Simulation summary

## non-crystalline InGaZnO₄, O atom (bonded to 2 In, 1 Ga and 1 Zn; 2.45 Å from the defect) at an O vacancy holding one H (charge -1; as H on metal; the missing O was bonded to 3 In; nearest metals In at 1.9 Å, In at 2.0 Å, In at 2.2 Å, Zn at 3.0 Å and In at 3.1 Å)
LAK on r²SCAN geometries results
remark: such values missed their lab check; a learned potential made the glass; it may ionize in a larger cell; metals trap two of the electrons, and in HSE06 such forms are almost never as stable as charge +1
¹⁷O NMR quadrupolar coupling parameter C_Q: 1.51 MHz